We ran r2SCAN meta-GGA on monoclinic Pd4Si2Sr3 in C2/m and found that its ε_2 at 0.5 eV excluding the intraband (Drude) term is 52, its ε_2 at 0.75 eV excluding the intraband (Drude) term is 33, its ε_2 at 1 eV excluding the intraband (Drude) term is 21, its ε_2 at 1.25 eV excluding the intraband (Drude) term is 16, its ε_2 at 1.5 eV excluding the intraband (Drude) term is 15 and its ε_2 at 2 eV excluding the intraband (Drude) term is 10.